We ran PBEsol on CrRh20V3 in Fmm2 and found that its mean density of states in a window of roughly ±0.4 eV centred on EF is 1.119 states/eV per atom, its Γ-point frequency of the computational cell's topmost phonon branch is 271.9 cm-1 and its ΔH_mix relative to CrRh5 (P-62m) and VRh5 (P-62m) is -1.645 meV atom⁻¹.
When a Br dopant on a F site (site 1 of 3) in F5MnSr in C2/c (substituted fraction x = 1/20) is calculated with r2SCAN (remark: not the ground state), the cell spin magnetic moment is 16 μB and the highest spin magnetic moment among all atomic sites is 3.407 μB.
When a 2D slab of BiIn2Sb3Te9 in Cm (layer count 1) is calculated with HSE06+D3, the cleavage energy Ecl is 0.25 J m-2.
When a Ga dopant on a Si site in Sc3Si2Zn4 in P31m (substituted fraction x = 1/6) is calculated with HSE06, the mean density of states in a window of roughly ±0.4 eV centred on EF is 0.248 states/eV per atom.
When a neutral Se vacancy (site 3 of 6) in HfSe6TaTi in P3m1 (cell size N_atoms = 36) is calculated with r2SCAN+D3(BJ), the mean density of states in a window of roughly ±0.4 eV centred on EF is 0.456 states/eV per atom.
When a sheet of NaAlP2Se6 in C2 (1 layer) is calculated with LDA (remark: doubtful: it includes the strain energy of another functional's geometry), the formation energy is -0.45 eV/atom.
We ran rVV10 on a neutral Hg vacancy in CdHg2S3 in C2 (cell size N_atoms = 24) and found that its calculated maximum bandgap in the neighbourhood of the Fermi energy is 0.936 eV and its calculated energy of the lowest unoccupied state relative to the highest occupied state is 0.936 eV.
When Ti2InN in P63/mmc is calculated with N12, the mean density of states in a window of roughly ±0.4 eV centred on EF is 0.549 states/eV per atom.
When a neutral P vacancy (site 1 of 3) in In5GaP3As3 in Pm (24-atom cell) is calculated with r2SCAN, the average outward breathing displacement of the defect's nearest neighbours is -0.161 Å and the largest host-atom relaxation distance is 0.606 Å.
We ran N12 on the (10-11) CeLi2N2 surface in P-3m1 (8.0-Å-thick slab) and found that its γ_surf is 0.63 J m-2.
When tin(IV) sulfide in R-3m is calculated with HSE06+D3(BJ), the calculated maximum bandgap in the neighbourhood of the Fermi energy is 2.296 eV and the calculated energy of the lowest unoccupied state relative to the highest occupied state is 2.296 eV. Experiment gives SnS2 (hexagonal, P-3m1) a band gap of 2.22 eV (300 K).
When a N dopant on a P site in chalcopyrite cadmium silicon phosphide (substituted fraction x = 1/16) is calculated with r2SCAN, the a is 5.658 Å, the lattice parameter c is 10.27 Å, the mean dopant–neighbour distance over the 4 closest atoms is 2.129 Å and the relative change in mean atomic volume is -3.338 %.